Calculated properties

Compound  Symmetry  Functional  Volume [Å³/atom]
Li₂TiAgB₄  P-6m2  r2SCAN+rVV10  11
Tl3CuSn2S6  P63  DFT (r2SCAN)  24